Calculations on hexagonal SiC (4H, P6₃mc) with 1.3×10²¹ O atoms/cm³ occupying 2.78% of the Si positions (dopants neutral and periodically repeated, site with 4 C nearest neighbours (hexagonal), cell held at the undoped r2SCAN lattice, Wyckoff site symmetry m, SOC off) with TASK on r2SCAN geometries (remark: not checked against measurements; another form is close in energy, and other methods may prefer it) yield a shift on doping of the lowest level into which the conduction band edge splits (majority spin) of 0.118 eV, a spectral weight of the lowest level into which the conduction band edge splits (majority spin) of 72 %, a shift on doping of the second-lowest level into which the conduction band edge splits (majority spin) of 0.352 eV, a spectral weight of the second-lowest level into which the conduction band edge splits (majority spin) of 14 %, a shift on doping of the third-lowest level into which the conduction band edge splits (majority spin) of 0.648 eV and a spectral weight of the third-lowest level into which the conduction band edge splits (majority spin) of 9 %. Calculations on the 3C polytype of SiC (F-43m) in which zinc substitutes for 1.56% of the carbon atoms (7.6×10²⁰ dopants per cm³) (neutral dopants in a periodic supercell, undoped r2SCAN lattice parameters, without SOC) with r2SCAN (remark: not checked against measurements) yield a shift on doping of the lowest level into which the conduction band edge splits (minority spin) of -0.015 eV, a spectral weight of the lowest level into which the conduction band edge splits (minority spin) of 32 %, a shift on doping of the second-lowest level into which the conduction band edge splits (minority spin) of 0.082 eV and a spectral weight of the second-lowest level into which the conduction band edge splits (minority spin) of 65 %. Calculations on hexagonal SiC (4H, P6₃mc) with 3.0×10²¹ Tl atoms/cm³ occupying 6.25% of the C positions (dopants: neutral and periodic, site: hexagonal, neighbors: 4 Si, lattice: undoped r2SCAN, site symmetry: 3m, SOC: off) with r2SCAN (remark: not checked against measurements; the structure may be peculiar to so small a cell; another form is close in energy, and other methods may prefer it; the conduction band edge is ill-defined) yield a shift on doping of the lowest level into which the conduction band edge splits of -2.759 eV, a spectral weight of the lowest level into which the conduction band edge splits of 10 %, a shift on doping of the second-lowest level into which the conduction band edge splits of 0.014 eV, a spectral weight of the second-lowest level into which the conduction band edge splits of 13 %, a shift on doping of the third-lowest level into which the conduction band edge splits of 0.284 eV and a spectral weight of the third-lowest level into which the conduction band edge splits of 35 %. Calculations on S-substituted GaAlAs$_{2}$ (P-4m2, 6.25% of the As sublattice, dopant concentration 1.4×10²¹ cm⁻³) (periodically doped ordered alloy, neutral impurities, r2SCAN cell parameters from before doping, excluding SOC) with HSE06 on r2SCAN geometries (remark: not checked against measurements) yield a shift on doping of the lowest level into which the conduction band edge splits of -0.234 eV, a spectral weight of the lowest level into which the conduction band edge splits of 47 %, a shift on doping of the second-lowest level into which the conduction band edge splits of -0.062 eV and a spectral weight of the second-lowest level into which the conduction band edge splits of 49 %. Calculations on O-substituted BP (F-43m, P-site dopant fraction 3.12%, dopant concentration 1.3×10²¹ cm⁻³) (neutral dopants in a periodic supercell, lattice constants fixed at the undoped r2SCAN values, 3m site symmetry, without SOC) with TASK on r2SCAN geometries (remark: not checked against measurements) yield a shift on doping of the lowest level into which the conduction band edge splits (majority spin) of -1.028 eV, a spectral weight of the lowest level into which the conduction band edge splits (majority spin) of 7 %, a shift on doping of the second-lowest level into which the conduction band edge splits (majority spin) of 0.045 eV, a spectral weight of the second-lowest level into which the conduction band edge splits (majority spin) of 59 %, a shift on doping of the third-lowest level into which the conduction band edge splits (majority spin) of 0.276 eV and a spectral weight of the third-lowest level into which the conduction band edge splits (majority spin) of 29 %. With TASK on r2SCAN geometries, we obtain for F-43m GaP containing 7.7×10²⁰ cm⁻³ of Sc_Ga defects (3.12% of Ga sites) (neutral dopants in a periodic supercell, undoped r2SCAN lattice parameters, without SOC) (remark: not checked against measurements) a shift on doping of the lowest level into which the conduction band edge splits of -0.175 eV, a spectral weight of the lowest level into which the conduction band edge splits of 57 %, a shift on doping of the second-lowest level into which the conduction band edge splits of 0.117 eV, a spectral weight of the second-lowest level into which the conduction band edge splits of 22 %, a shift on doping of the third-lowest level into which the conduction band edge splits of 0.282 eV and a spectral weight of the third-lowest level into which the conduction band edge splits of 7 %. Calculations on Ge-substituted AlN (P63mc, Al-site dopant fraction 6.25%, dopant concentration 3.0×10²¹ cm⁻³) (neutral dopants in a periodic supercell, undoped r2SCAN lattice parameters, without SOC) with r2SCAN (remark: not checked against measurements; its carriers are neither clearly free nor bound; the conduction band edge is ill-defined) yield a shift on doping of the lowest level into which the conduction band edge splits of -1.209 eV, a spectral weight of the lowest level into which the conduction band edge splits of 38 %, a shift on doping of the second-lowest level into which the conduction band edge splits of 0.291 eV and a spectral weight of the second-lowest level into which the conduction band edge splits of 57 %.